When Mg on Si's site in diamond cubic Si (Fd-3m) (charge -1, spin 1/2, about C3v symmetry, nucleus: Si with 4 Si at 2.35 to 2.36 Å, 3.65 Å from the atom with the most spin, mean of 3 alike) is calculated with DD-PBE0 on HSE06 geometries (remark: the isotropic part lacks core polarization), the isotropic ²⁹Si hyperfine coupling a is -18.6 MHz and the axial ²⁹Si hyperfine coupling b (A∥ = a + 2b) is -4.74 MHz.

When Fe on Si's site in 4H-SiC (P63mc) (4H polytype, charge +1, spin 3/2, on the hexagonal site of Si, about C3v symmetry, nucleus: Si with 4 C at 1.88 to 1.89 Å, 3.08 Å from the atom with the most spin, mean of 3 alike) is calculated with DD-PBE0 on HSE06 geometries (remark: the ground state is unsure; the isotropic part lacks core polarization), the isotropic ²⁹Si hyperfine coupling a is -2.01 MHz and the axial ²⁹Si hyperfine coupling b (A∥ = a + 2b) is -0.84 MHz.

When a vacancy of N in Si2N2O (Cmc21) (charge -2, spin 1/2, about C1 symmetry, nucleus: Si with 1 O at 1.72 Å, 2 N at 1.88 to 1.98 Å and 2 Si at 2.36 to 2.37 Å, with the most spin) is calculated with DD-PBE0 on HSE06 geometries (remark: the isotropic part lacks core polarization), the isotropic ²⁹Si hyperfine coupling a is -435 MHz and the axial ²⁹Si hyperfine coupling b (A∥ = a + 2b) is -24.0 MHz.

When B on Si's site next to C on N's site in β-Si3N4 (P63/m) (charge +1, spin 1/2, on the N site with 3 Si at a mean 1.73 Å, about C1 symmetry, nucleus: Si with 3 N at 1.72 to 1.73 Å and 1 C at 1.88 Å, 1.88 Å from the atom with the most spin) is calculated with DD-PBE0 on HSE06 geometries (remark: the isotropic part lacks core polarization), the isotropic ²⁹Si hyperfine coupling a is 36.2 MHz and the axial ²⁹Si hyperfine coupling b (A∥ = a + 2b) is -2.33 MHz.

We ran r2SCAN on HSE06 geometries on Al on Si's site next to N on O's site in alpha-quartz SiO2 (P3221) (charge 0, spin 1, about C1 symmetry, nucleus: Si with 3 O at 1.59 Å and 1 N at 1.77 Å, 1.77 Å from the atom with the most spin) (remark: the isotropic part lacks core polarization) and found that its isotropic ²⁹Si hyperfine coupling a is 30.6 MHz and its axial ²⁹Si hyperfine coupling b (A∥ = a + 2b) is -0.77 MHz.

When a H–vacancy defect pair (Hᵢ–V_Si) in zinc-blende SiGe (an ordered alloy, charge 0, spin 1/2, about Cs symmetry, nucleus: Si with 4 Ge at 2.40 Å, 6.05 Å from the atom with the most spin) is calculated with HSE (remark: the isotropic part lacks core polarization), the isotropic ²⁹Si hyperfine coupling a is -11.6 MHz and the axial ²⁹Si hyperfine coupling b (A∥ = a + 2b) is -2.13 MHz.